Compound	Symmetry	Case	Functional	Remark	Result
interstitial H near the interface of orthorhombic Hf0.5Zr0.5O2(100) on amorphous Al2O3	-	3.5 Å into the amorphous Al2O3 from interface 1, bonded to 1 O at charge +1, bonded to 2 Al at charge -1	hybrid DFT (HSE06)	one site in one model; its depth differs with its charge; this method missed its lab check	defect effective U parameter centered on charge state 0 -3.28 eV
Si(100)-(2×1), with one F on each dimer atom	-	C atom (in CF2; bonded to 2 F, and to 2 Si of the surface) of reacted CF2 (inserted into a surface Si-Si bond), coverage 0.85 per nm²	HSE06 ΔSCF on r2SCAN+rVV10 geometries	not checked against measurements; other products may be lower	carbon 1s core-electron binding energy shift (ΔCEBE) from C bonded to 2 F in gaseous CF2 -4.73 eV
substitutional Si_Hf defect at the (010) 180° domain wall of Pca2_1 HfO2	-	with the tetragonal pattern kept and the polar layers in register, at -2% biaxial strain across the polar axis, charge 0, defect at (0, 0, 0) of the non-polar parent's cell, one defect per 52 Å² of wall	PBEsol on r2SCAN+rVV10 geometries	not checked against measurements	magnitude of ΔE between the domains on either side of the wall 0.001 eV
MgO	Fm-3m, #225	lithium–hydrogen defect pair (Li_Mg–H_i), charge 0	DFT (r2SCAN)	-	QTAIM charge of a single Mg atom 2.8 Å away from the defect centre 1.67 e; QTAIM charge of a single O atom 3.3 Å away from the defect centre -1.67 e; mean Bader charge on 2 Mg atoms at 3.3 Å from the defect centre 1.67 e; QTAIM charge of a single Mg atom 3.4 Å away from the defect centre 1.67 e; QTAIM charge of a single Mg atom 3.8 Å away from the defect centre 1.67 e
clean Cu2O(111) surface	-	F atom (in C5HF6O2; bonded to C; one of 6 alike) of reacted hexafluoroacetylacetone (enol) (split into C5HF6O2 (on Cu) and H (on O)), coverage 0.81 per nm²	r2SCAN ΔSCF on r2SCAN+rVV10 geometries	not checked against measurements; another termination may be more stable; the surface is metastable, as it has a lower form; includes a rearrangement of the slab; other products may be lower; less sure, as electrons probably drifted into a level that the hole pulls down	core-level F 1s binding-energy shift relative to F bonded to C in gaseous Hhfac, a mean over 6 such atoms -1.46 eV; final-state (screening) part of the F 1s shift (relative to F bonded to C in gaseous Hhfac, a mean over 6 such atoms) -1.46 eV
gas-phase abstraction reaction of NiCl2 with GeH3 to give NiCl and GeH3Cl	-	-	PW6B95-D3(BJ)//ωB97X-D3(BJ)	the same calculation in ωB97M-V missed its lab check on activation energies	ΔH≠ at T = 298 K, doublet spin surface, step 1 of 2, relative to separated reactants -155.5 kJ mol⁻¹
cubic Sc2O3	-	titanium at an interstitial site	DD-RSH-CAM	a lower state may be missing; less sure for a partly filled d or f shell; the host's gap may be too wide; this method missed its lab check	(+4/+3) level relative to the valence band maximum 3.13 eV; (+4/+3) level's depth below the conduction band minimum 4.15 eV; (+3/+2) level relative to the valence band maximum 3.97 eV; (+3/+2) level's depth below the conduction band minimum 3.31 eV; (+2/+1) level relative to the valence band maximum 5.39 eV; (+2/+1) level's depth below the conduction band minimum 1.89 eV
a-InGaO (In:Ga = 1:5)	-	O atom (neighbours Ga at 1.86 Å (which has 4 O), Ga at 1.91 Å (5 O), In at 2.14 Å (6 O); 3.73 Å from the defect) at an O vacancy (charge +2; the missing O was bonded to 1 In and 2 Ga; nearest metals Ga at 2.5 Å, In at 2.7 Å, In at 3.4 Å, Ga at 3.6 Å and Ga at 3.7 Å)	DFT (r2SCAN)	such values missed their lab check; a learned potential made the glass; includes a lasting rearrangement of the glass	¹⁷O NMR quadrupolar coupling parameter C_Q 4.59 MHz; EFG asymmetry parameter η 0.27
the fourth intermediate in the aqueous cleavage of the Si-O bond of Si(OSiH3)2F-OSiH3 (a cluster model of SiO2) by water (helped by F⁻)	-	3 further explicit waters, etchant at 1 mol/L, associative path; at this point: adduct	ωB97M-V/SMD//B3LYP-D4	-	Si(central)–O(leaving) Wiberg index 0.39; IAO net charge q(Si) of the central atom 1.90 e; charge of the departing O atom in the intrinsic atomic orbital basis -0.87 e
ZnInGaO4	R3m, #160	cerium substituting for gallium, ordered model, charge +1, no free-carrier scattering, 1e20 defects/cm³	HSE06 (partly with r2SCAN force constants) + T-matrix and Boltzmann transport	the same calculation in r2SCAN missed its lab check on dopants that give free carriers; the defect's scattering is probably a little low; the real, disordered material conducts heat much less well	lattice thermal conductivity perpendicular to the c axis at 300 K 21.7 W/m-K; κ_L ∥ c at 300 K 15.5 W/m-K
cleavage of the In–As bond by aqueous OH⁻ in the In(OH)2(H2O)-AsH2 cluster model of InAs	-	2 further explicit waters, etchant at 1 mol/L, hydrolysis	PBE0-D3(BJ)/SMD//B3LYP-D4	this method missed its lab check; the change with temperature is unreliable; the metal has fewer neighbors than in many solids, so may react far more easily than its film; the metal may hold too few waters; ωB97M-V's barriers on metals are below measured ones	base-10 logarithm of the per-bond Eyring rate in s⁻¹ at 80 °C and an etchant concentration of 1 mol L⁻¹ -4.5
zinc blende ZnSe	F-43m, #216	iron at an interstitial site, charge +1, 3 unpaired electrons, no free-carrier scattering, 1e20 defects/cm³	r2SCAN + T-matrix and Boltzmann transport	this method missed its lab check on dopants that give free carriers; the defect's scattering is probably a little low; leaves out scattering by the defect's spin or reorientation	mean defect-induced phonon scattering rate at 0.5 THz 0.080 ns⁻¹; mean defect-induced phonon scattering rate at 1 THz 2.8 ns⁻¹; mean defect-induced phonon scattering rate at 1.5 THz 55 ns⁻¹; mean defect-induced phonon scattering rate at 2 THz 51 ns⁻¹; mean defect-induced phonon scattering rate at 3 THz 54 ns⁻¹
reaction Rh(Me-amd)(CO)2* → Rh(CO)2* + Me-amd* on Rh(111) precovered with 11.4 Al per nm²	-	1.57 nm² cell, Me-amd: N,N'-dimethylacetamidinate	optB88-vdW//rev-vdW-DF2	the same calculation in rev-vdW-DF2 missed its lab check on clean surfaces' barriers; the layer has a lower arrangement that the search missed; the surface itself rearranges; the search may have missed a lower arrangement of the layer; no saddle, as the path falls straight to the products; the top lies below the separated reactants or products	peak energy of the proposed reaction pathway with respect to the gaseous reactant -3.87 eV
bare Co(0001)	-	C atom (in C2H5Zn; bonded to 3 H and C) of the adsorbed product of the step ZnEt2 → ZnEt* + Et*, coverage 1.19 per nm²	r2SCAN ΔSCF on r2SCAN+rVV10 geometries	its lab check passed, but had no case like this; the product may have lower forms; the hole is probably overscreened in this small cell; a charge-transfer final state, so the main line may lie higher	C 1s core-level binding energy relative to E_F (calibrated against one experimental peak) 284.56 eV
water-solvated [Ag(C2H8N2)(OH)] complex	-	distorted T-shaped, singlet, ligand bound by 2 amine N; ligand, in any protonation state: ethylenediamine	ωB97M-V/SMD//B3LYP-D4 with no outer waters	-	net atomic charge of silver from intrinsic atomic orbitals 0.63 e; intrinsic atomic orbital charge on the ethylenediamine ligand 0.19 e; hydroxo ligand charge q(OH) from IAO population analysis -0.82 e; IAO partial charge of the most positively charged hydrogen atom 0.362 e
amorphous phase of GeSe2	-	reaction Se-Se + H2S → Se-SH + H-Se of one molecule with one Se-Se bond, at one 2.34 Å bond picked for a low transition state and for a low product, with the attacked Se bonded to 1 Se and 1 Ge, and the leaving Se to 1 Se and 1 Ge at an angle of 101° to the bond	r2SCAN on r2SCAN+rVV10 geometries	barely checked against measurements; a learned potential made the glass; other bonds change too; probably about 0.2 eV too low, to judge by coupled cluster on molecules; a higher saddle may lie on the way	E_act with respect to the molecule's most favorable state next to the bond 1.19 eV
CO2 adsorbed on Ru(10-15) precovered with 14.8 O per nm²	-	1.35 nm² cell	r2SCAN+rVV10//rev-vdW-DF2	the same calculation in rev-vdW-DF2 missed its lab check on clean surfaces; the search may have missed a lower arrangement of the layer	adsorption energy ΔE_ads (exothermic negative) -0.45 eV
cyclo[CH2CH2CH2CH2CH2]/η2-CuAl(001), Al/Cu termination, axes b < c < a	-	-	optB88-vdW//rev-vdW-DF2	the same calculation in rev-vdW-DF2 missed its lab check on binding energies	Gibbs free energy change on adsorption (harmonic) at 200 °C and 10 Pa 0.62 eV; Gibbs free energy change on adsorption (harmonic) at 300 °C and 10 Pa 0.84 eV; Gibbs free energy change on adsorption (harmonic) at 400 °C and 10 Pa 1.07 eV
hexagonal La2O3	P-3m1	N on O's site next to Y on La's site, charge 0, spin 1/2, on the O site with 6 La at a mean 2.73 Å, about Cs symmetry, nucleus: O with 4 La at 2.37 to 2.45 Å, 3.16 Å from the atom with the most spin	PBEsol on HSE06 geometries	-	isotropic hyperfine interaction with the oxygen-17 nucleus -0.90 MHz; electron–nuclear dipolar coupling constant T for ¹⁷O (A∥ = A_iso + 2T) -2.14 MHz; ¹⁷O quadrupole coupling constant -0.59 MHz; integrated spin magnetization in the atom's Voronoi volume 0.014 electrons
HfZrO4	Pc, #7	scandium–titanium defect pair (Sc_Hf–Ti_Hf), polar orthorhombic phase, Hf and Zr in alternate (001) planes, charge 0, spin 1/2, about C1 symmetry, nucleus: Zr with 7 O at 2.03 to 2.26 Å, 3.16 Å from the atom with the most spin	DD-PBE0 on HSE06 geometries	hardly checked against measurements for such a metal; a lower, rearranged state exists; the isotropic part is numerically unsure by about 3 MHz; the isotropic part lacks core polarization	a_iso(⁹¹Zr) 1.38 MHz
wurtzite AlN	-	oxygen–oxygen defect pair (O_N–O_N), charge -2, C1 symmetry	PBEsol at r2SCAN's lattice	-	defect bond length d_O-Al (shortest) 1.734 Å; avg. O–Al separation (2 Al neighbours, O of the defect more distant from its closest Al) 1.771 Å
bare NiSi(010), in the setting Pnma, whose b is the shortest axis	-	C atom (bonded to 3 H and C; one of 3 alike) of intact adsorbed tBuNH2, coverage 0.89 per nm²	PBEsol ΔSCF on r2SCAN+rVV10 geometries	not checked against measurements; the thin slab distorts; the surface is metastable, as it has a lower form	core-level C 1s binding-energy shift (relative to C bonded to 3 H and C in gaseous tBuNH2, after adding the adsorbate-free surface's work function) -0.61 eV
carbon on the oxygen site with added hydrogen near the interface of a-Al2O3 on a-In3GaZn2O8	-	2.3 Å into the amorphous In3GaZn2O8 from interface 1	hybrid DFT (HSE06)	one site in one model; one charge is only metastable; the glass itself may hold the carrier; the passivant doesn't stay bonded at the defect; includes a wider rearrangement of the stack; an unsure charge correction; this method missed its lab check	(+5/-1) charge transition level above the a-In3GaZn2O8 VBM 2.74 eV
beta-Ga2O3	C2/m, #12	beryllium–calcium defect pair (Be_Ga–Ca_Ga), in its lowest form at each charge	DD-r2SCAN	the supercell may bias an open shell's anisotropy; not checked against measurements	lowest principal value of the elastic dipole tensor for q = -1, E_F = E_VBM (positive = expansive) 2.7 eV; P_2 (principal elastic dipole components ordered P_1 ≤ P_2 ≤ P_3, positive = expansive), q = -1, E_F = E_VBM 6.4 eV; highest elastic dipole principal value for the defect with charge -1, Fermi level at the top of the valence band (expansion positive) 9.0 eV